Calculated properties

crystal & space group & method & real part of the dielectric function at 633 nm & imaginary part of the dielectric function at 633 nm \\
\hline
Y3PtZn3Ge2 & P-62m & DFT (r2SCAN) & 9.2 & 19 \\
RhScCa & No. 129 & DFT (r2SCAN) & -3.6 & 9.2 \\
Pt$_2$MgO$_6$ & No. 162 & DFT (r2SCAN) & 3.9 & 2.7 \\
BiGa$_2$Pd$_8$ & No. 12 & DFT (r2SCAN) & -6.7 & 18 \\
V5TcSi2 & P-4m2 & DFT (r2SCAN) & 5.2 & 33 \\
AlGa$_2$Ni$_4$Sc & No. 166 & DFT (r2SCAN) & -0.42 & 15 \\
CsCl-type TlCa & No. 221 & DFT (r2SCAN) & -12 & 5.7 \\
Au2ZrAl & Fm-3m & DFT (r2SCAN) & -1.5 & 22 \\
Co$_5$ZrB$_2$ & No. 71 & DFT (r2SCAN) & -0.05 & 25 \\
Ag$_2$Mg$_9$Ca$_3$ & No. 71 & DFT (r2SCAN) & -16 & 8.2 \\
Ag$_3$MgY$_2$ & No. 164 & DFT (r2SCAN) & -6.1 & 8.6 \\
ScCuAl & Imma & DFT (r2SCAN) & -7.1 & 13 \\
ScU$_3$Sb$_5$ & No. 193 & r2SCAN+rVV10 & 7.8 & 22 \\
YZrB4 & P6/mmm & DFT (r2SCAN) & 10 & 11 \\
Al$_2$Cu$_4$Zr$_3$ & No. 12 & DFT (r2SCAN) & -2.5 & 15 \\
Al$_2$Cu$_5$Ba & No. 71 & DFT (r2SCAN) & -17 & 9.4 \\
BaScNi4P4 & P4/mmm & DFT (r2SCAN) & 2.0 & 7.3 \\
Au$_2$NbTi$_3$C$_2$ & No. 156 & DFT (r2SCAN) & -0.10 & 15 \\
Bi$_2$RuSc$_6$ & No. 189 & DFT (r2SCAN) & 4.0 & 10 \\
IrRuO$_4$ & No. 109 & DFT (r2SCAN) & -1.9 & 6.7 \\
CuNi & No. 59 & DFT (r2SCAN) & -10 & 19 \\
Zn$_3$Ni$_2$Ge & No. 227 & DFT (r2SCAN) & -3.7 & 30 \\
fcc Pr & - & DFT (r2SCAN) & -9.9 & 17 \\
B2 RhTi & No. 221 & DFT (r2SCAN) & 6.2 & 11 \\
AlAuCu$_4$ & No. 12 & DFT (r2SCAN) & -13 & 4.5 \\
CuAuSn2Se4 & Fmm2 & r2SCAN+rVV10 & 8.9 & 5.0 \\
BaN$_4$ & No. 2 & DFT (r2SCAN) & -3.2 & 3.5 \\
In$_3$RuY$_2$ & No. 194 & DFT (r2SCAN) & 3.5 & 19 \\
GaBa$_2$Sb$_2$ & No. 72 & r2SCAN+rVV10 & 10 & 8.7 \\
Mg3RhIn & Cmcm & DFT (r2SCAN) & -6.8 & 17 \\
PtV$_3$C & No. 221 & DFT (r2SCAN) & -0.04 & 26 \\
Cu$_2$TiZrGe$_4$ & No. 99 & DFT (r2SCAN) & 4.3 & 25 \\